{"formula": "Cr₂FeN", "sg": "Cmcm", "xc": "r²SCAN", "states at the Fermi level per eV per atom of its element (Cr 3d)": 0.46, "states at the Fermi level per eV per atom of its element (Fe 3d)": 0.58, "states at the Fermi level per eV per atom of its element (N 2p)": 0.070}
{"formula": "Ca₅Ga₃", "sg": "I4/mcm", "xc": "r²SCAN", "log moment slope with log volume": 0.66, "hydrostatic bulk modulus [GPa]": 32.9}
{"formula": "HoP5O14", "sg": "C2/c", "xc": "r²SCAN", "mean Bader charge (Ho) [e]": 2.41, "mean Bader charge (P) [e]": 3.88, "mean Bader charge (O) [e]": -1.56}
{"formula": "La₃Mg₂Ga₄", "sg": "C2/m", "xc": "r²SCAN", "plasma frequency [eV]": 2.42, "rms Fermi velocity [×10⁵ m/s]": 3.45, "resistivity times mean free path [×10⁻¹⁶ Ω m²]": 30.2, "lowest plasma frequency [eV]": 1.74, "highest plasma frequency [eV]": 2.95, "resistivity times mean free path along best axis [×10⁻¹⁶ Ω m²]": 21.5}
{"formula": "Ca₂MgAu₃Ga₄", "sg": "P4̄m2", "xc": "r²SCAN", "nearest neighbours (Au–Ga) [Å]": 2.52, "nearest neighbours (Mg–Ga) [Å]": 2.70, "nearest neighbours (Ca–Au) [Å]": 3.22}
{"formula": "MgMn2(PO4)2F2", "sg": "P1", "xc": "r2SCAN+U", "formation energy [eV/atom]": -2.6}
{"formula": "Ca₂BiTaO₆", "sg": "P2₁/m", "xc": "r²SCAN", "hole mass (along b) [m_e]": 0.46, "hole mass (at 18° from the normal to the bc plane) [m_e]": 0.50, "hole mass (at 18° from c) [m_e]": 1.6}
{"formula": "MgAl₂Se₂S₂", "sg": "R3̄m", "xc": "r2SCAN+rVV10", "mean Bader charge (Mg) [e]": 1.71, "mean Bader charge (Al) [e]": 2.26, "mean Bader charge (Se) [e]": -1.50, "mean Bader charge (S) [e]": -1.61}
{"formula": "MoRu₂", "sg": "C2/m", "xc": "r²SCAN", "field gradient Vzz (Mo) [×10²¹ V/m²]": 1.59, "field gradient's asymmetry (Mo)": 0.51, "quadrupole coupling size (Mo) [MHz]": 0.846, "highest NQR line (Mo) [MHz]": 0.243}
{"formula": "K3ScCr2Se6", "sg": "C2/m", "xc": "r²SCAN", "energy above hull [meV/atom]": 19, "cohesive energy [eV/atom]": 3.75, "density [g/cm³]": 4.20}
{"formula": "V₅RhGe₂", "sg": "P4̄m2", "xc": "r²SCAN", "shear modulus [GPa]": 109, "Young's modulus [GPa]": 280, "Poisson ratio": 0.28, "density [g/cm³]": 7.88, "hydrostatic bulk modulus [GPa]": 210, "universal anisotropy index": 0.12}
{"formula": "AgSnSbTe₃", "sg": "P2₁/m", "xc": "HSE", "calculated least direct gap [eV]": 0.92, "calculated band gap with spin-orbit coupling [eV]": 0.51, "calculated least direct gap with spin-orbit coupling [eV]": 0.82}
{"formula": "HfCrAl", "sg": "Amm2", "xc": "r²SCAN", "magnetisation [T]": 0.27, "spin polarisation at Fermi level [%]": 6}
{"formula": "RbLi(NO₃)₂", "sg": "C2/c", "xc": "r²SCAN", "volume [Å³/atom]": 14}
{"formula": "Cu₃Au₂Ga", "sg": "Cmmm", "xc": "r²SCAN", "states at Fermi level with spin-orbit coupling [per eV per atom]": 0.30}
{"formula": "NiPt", "sg": "P4/nmm", "xc": "r²SCAN", "mean Bader basin volume (Ni) [Å³]": 10.3, "mean Bader basin volume (Pt) [Å³]": 15.8}